Calculated properties

| Compound | System | Theory | Remark | ¹⁷O quadrupole coupling constant (C_Q) [MHz] |
|---|---|---|---|---|
| a-InGaZnO4 (cooling rate 270 K/ps) | O atom (bonded to 1 In and 2 Ga; 2.53 Å from the defect) at an O vacancy holding one H (charge +1; as H on metal; the missing O was bonded to 1 In, 1 Ga and 1 Zn; nearest metals Ga at 2.0 Å, In at 2.1 Å, Zn at 2.7 Å, In at 3.1 Å and Ga at 3.4 Å) | LAK on r²SCAN geometries | such values missed their lab check; a learned potential made the glass; the sign means little, as η is near 1 | -5.02 |